Simulation summary

r²SCAN run on trigonal La2S2Te (space group P-3m1) finished: heat of formation = -2.36 eV/atom
HSE run on tetragonal ordered W1.5Mo1.5Ni (space group P4mm) finished: heat of formation = 0.29 eV/atom
r2SCAN-L run on tetragonal Ca4Al4P4CN3 (space group I4mm) (remark: doubtful: it includes the strain energy of another functional's geometry) finished: heat of formation = -0.51 eV/atom
N12 run on GeSb (space group Pmna) finished: heat of formation = 0.16 eV/atom
SevenNet-l3i5 (machine-learned potential) run on trigonal VCrC (space group P-31m) finished: heat of formation = -0.35 eV/atom
r²SCAN run on V2CSb (space group P63/mmc) finished: heat of formation = -0.37 eV/atom
LAK run on ScGaBr6 (space group Fm-3m) finished: heat of formation = -1.31 eV/atom
MACE-MPA-0 (machine-learned potential) run on orthorhombic In3B2SbAs4 (space group Imm2) finished: heat of formation = 0.14 eV/atom
TPSS run on tetragonal CsKCa2P2 (space group P4mm) (remark: doubtful: it includes the strain energy of another functional's geometry) finished: heat of formation = -0.86 eV/atom
HSE run on monoclinic Mn2Fe2PtNi3 (space group C2/m) (remark: doubtful: it includes the strain energy of another functional's geometry) finished: heat of formation = -0.13 eV/atom
HSE run on monoclinic Pt2TaS6 (space group C2/m) (remark: doubtful: it includes the strain energy of another functional's geometry) finished: heat of formation = -0.56 eV/atom
BEEF-vdW run on monoclinic MgSn2CdTe4 (space group P2/m) finished: heat of formation = -0.40 eV/atom
PET-OMat-S (machine-learned potential) run on MnCoPt2Ni2 (space group P2) finished: heat of formation = -0.12 eV/atom
GGA-PBEsol run on Ni2CuAl4 (space group R-3m) finished: heat of formation = -0.26 eV/atom
optB88-vdW run on Sc4Pd3Zn (space group P4/mmm) finished: heat of formation = -0.84 eV/atom
HSE06+D3(BJ) run on monoclinic C8H8BrNTe2 (space group P2_1) (remark: doubtful: it includes the strain energy of another functional's geometry) finished: heat of formation = 0.10 eV/atom